Computed values

With r2SCAN meta-GGA, we obtain for Li3RhH4 (space group Cmcm) a mean reaction energy for full H2 release of 1.66 eV per molecule and a theoretical gravimetric H2 release capacity of 3.16 %.